DFT results

Within HSE06, ye'elimite (Ca4Al6O12(SO4)) in I-43m is found to have a calculated direct gap E_g^dir of 6.56 eV and a calculated E_gap with SO coupling of 6.46 eV.
Within HSE06, CaPaAsO2 in I4mm is found to have a calculated direct gap E_g^dir of 0.87 eV, a calculated E_gap with SO coupling of 0.51 eV and a calculated smallest direct gap including spin–orbit coupling (SOC) of 0.63 eV.
Within HSE06, ZnBeSi2N4 in I-4 is found to have a calculated direct gap E_g^dir of 4.96 eV and a calculated E_gap with SO coupling of 4.79 eV.
Within HSE06, CaCo4O8 in C2/m is found to have a calculated direct gap E_g^dir of 1.82 eV.
C19H13N5O2 in Cc was studied in r2SCAN+rVV10, where its calculated direct gap E_g^dir equals 3.64 eV.
CsNbN2 in Fd-3m was studied in HSE06, where its calculated direct gap E_g^dir equals 2.58 eV and its calculated E_gap with SO coupling equals 2.56 eV.
SrCuSbS3 in Pbam was studied in r2SCAN, where its calculated direct gap E_g^dir equals 1.28 eV and its calculated E_gap with SO coupling equals 1.25 eV.
Within HSE06, SrSb2F12 in C2 is found to have a calculated direct gap E_g^dir of 7.39 eV, a calculated E_gap with SO coupling of 7.32 eV and a calculated smallest direct gap including spin–orbit coupling (SOC) of 7.38 eV.
Ra3TcO6 in C2/m was studied in HSE06, where its calculated direct gap E_g^dir equals 1.34 eV.
FrRb2PtO4 in Immm was studied in r2SCAN, where its calculated direct gap E_g^dir equals 1.01 eV and its calculated E_gap with SO coupling equals 0.88 eV.
NbP4S10Cl5 in P-1 was studied in HSE06, where its calculated direct gap E_g^dir equals 2.06 eV and its calculated E_gap with SO coupling equals 2.03 eV.
SnAs2Te4 in Cmcm was studied in HSE06, where its calculated direct gap E_g^dir equals 0.40 eV and its calculated E_gap with SO coupling equals 0.00 eV.
Mn3Cr2Sn(PO4)6 in P1 was studied in HSE06, where its calculated direct gap E_g^dir equals 1.47 eV.
Within HSE06, Sr4FeMoO8 in C2/m is found to have a calculated direct gap E_g^dir of 1.19 eV.
Within HSE06, CsAlF4·2H2O in C2/c is found to have a calculated direct gap E_g^dir of 8.68 eV and a calculated E_gap with SO coupling of 8.64 eV.
YbZn2(PO4)2 in P-1 was studied in HSE06, where its calculated direct gap E_g^dir equals 1.03 eV.